Calculated properties

compound, space group, system, functional, remark, result
monoclinic Mo2Nb2S7Se, No. 6, -, GFN1-xTB (tight binding), -, N(E) within ~0.4 eV of E_F 0.648 states/eV per atom
V2MnPd8, -, "(100) film, about 13 Å thick (on the ordered crystal's own axes), with Ni for the outermost Pd", DFT-PBEsol, "doubtful: the cells may be in different spin or electronic states, so their differences needn't come from the stated change", net magnetization 0.2 μ_B/atom
orthorhombic AsScSe (001) surface, No. 62, 18.1 Å film, r2SCAN+D3(BJ)-ATM, -, calculated energy band gap 0.3 eV
monoclinic Cd3HgSn4Te8, No. 12, "Pb substitutional on Sn (site 1 of 2), 1 in 8", DFT-PBEsol, -, N(E) within ~0.4 eV of E_F 0.310 states/eV per atom